DFT results

MnCa<sub>2</sub>Br<sub>6</sub>, sheet; HSE12s; computed largest gap near E<sub>F</sub> 5.409 eV; computed ε(lowest unoccupied) − ε(highest occupied) 5.409 eV; highest spin moment of any atom 4.631 μ_B
PdSc<sub>2</sub> (No. 227), cobalt on the palladium site (CoPd), 1 in 8; DFT-r2SCAN; ΔE<sub>sub</sub> 1.56 eV
Sr2In3Bi2 (C2/m), (100) surface, 5.6 Å film; DFT-r2SCAN; avg. NN distance r<sub>NN</sub> 3.104 Å; film thickness measured between the outermost atomic centers 4.085 Å; separation of the closest pair of atoms 2.870 Å
Al<sub>2</sub>Ru<sub>4</sub>ScLu<sub>5</sub> (No. 139); PET-OMAD-S (machine-learned potential); shear modulus (VRH average) 52.23 GPa; VRH-averaged elastic modulus E 133.9 GPa; maximum zone-centre phonon frequency ω<sub>max</sub> of the modelled cell 245.8 cm-1; Sc<sub>3</sub>Ru<sub>2</sub>Al–Lu<sub>3</sub>Ru<sub>2</sub>Al mixing energy (P4/mmm endmembers as reference) 12.61 meV atom⁻¹; Hill-averaged Poisson ratio 0.282; longitudinal sound speed in the polycrystalline material 4.104 km/s
In<sub>2</sub>AuBa<sub>8</sub>(001) surface (No. 12), 15.1 Å film; vdW-DF2; D(E) averaged from about 0.2 eV below to about 0.2 eV above E<sub>F</sub> 0.834 states/eV per atom
Nb<sub>4</sub>O<sub>5</sub> (No. 137), selenium on the oxygen site (SeO) (site 1 of 2), 1 in 20; PBEsol+DMFT; largest persistent d-electron local moment in the paramagnet 0.125 μ_B; largest equal-time local magnetic moment of any d shell 1.601 μ_B
Al<sub>4</sub>Pd<sub>2</sub>RuLa (No. 166), neutral aluminum-on-ruthenium antisite (AlRu), 32-atom cell, from the pure elements; DFT-HSE06 (remark: doubtful: it includes the strain energy of another functional's geometry); energy of formation 2.19 eV
CoCu (Pmma); PBEsol+DMFT; largest persistent d-electron local moment in the paramagnet 1.086 μ_B; largest equal-time local magnetic moment of any d shell 1.671 μ_B; QP mass enhancement 3.023
Cd<sub>3</sub>PbSe<sub>2</sub>Te<sub>2</sub> (No. 8), arsenic on the tellurium site (AsTe) (next to 4 Cd), 1 in 8; DFT (LDA) (remark: doubtful); cell spin magnetic moment 0.002 μ_B; highest spin moment of any atom 0.000 μ_B
Pd<sub>2</sub>CaSiP (No. 107); DFT (LDA); computed band-gap energy 0.00 eV
AlInSe<sub>2</sub>(010) surface (No. 2), 15.1 Å film; DFT-HSE06; ionization potential 5.33 eV
Al<sub>3</sub>Ta<sub>5</sub> (No. 69); DFT-r2SCAN; cell length a 9.593 Å; lattice parameter b 9.593 Å; lattice constant c 11.79 Å